## GeMoTe₆ [C2/m]
r2SCAN+rVV10 results
germanium 4s density of states at the Fermi energy per eV per germanium atom: 0.12
germanium 4p density of states at the Fermi energy per eV per germanium atom: 0.11
molybdenum 4d density of states at the Fermi energy per eV per molybdenum atom: 0.50
tellurium 5s density of states at the Fermi energy per eV per tellurium atom: 0.014
tellurium 5p density of states at the Fermi energy per eV per tellurium atom: 0.37

## Ba₃NiO₅ [I4/mcm]
DFT-HSE06 results
calculated bandgap: 0.27 eV

## Sc2RhPdGa4 [Amm2]
DFT-r2SCAN results
scandium 3d density of states at the Fermi energy per eV per scandium atom: 0.86
rhodium 4d density of states at the Fermi energy per eV per rhodium atom: 0.47
palladium 4d density of states at the Fermi energy per eV per palladium atom: 0.18
gallium 4s density of states at the Fermi energy per eV per gallium atom: 0.035
gallium 4p density of states at the Fermi energy per eV per gallium atom: 0.33

## CsSbSe₃Sn [P2₁/m]
r2SCAN+rVV10 results
E_f: -0.68 eV per atom

## Cs₂O₁₅V₄Zn₄ [C2/c]
r2SCAN shifted to the HSE06 gap results
n(0): 1.82
clamped-ion dielectric permittivity ε(∞): 3.31
real part of the complex refractive index at 589 nm: 1.86
Δn (long-wavelength limit): 0.027
birefringence value (Δn) at λ = 589 nm: 0.029
Vd: 27

## Al₄CaGe₂Pt [R-3m]
DFT-r2SCAN results
remark: metallic, and in good metals electrons carry most of the heat
K/μ: 1.96
longitudinal acoustic velocity: 5.10 km s⁻¹
S-wave velocity VS: 2.81 km s⁻¹
Debye sound velocity vD: 3.13 km s⁻¹
Debye temperature θD: 344 K
glass limit of κ_lat: 0.81 W/(m K)

## CsSSiTe₂Tl [C2/m]
r2SCAN+rVV10 results
hull distance: 7 meV per atom
cohesive energy Ec: 3.40 eV per atom
crystal density: 5.03 g cm⁻³
SOC-corrected formation energy: -0.708 eV per atom

## As₂CoPd₃ [Ibam]
DFT-r2SCAN results
calculated bandgap: 0.00 eV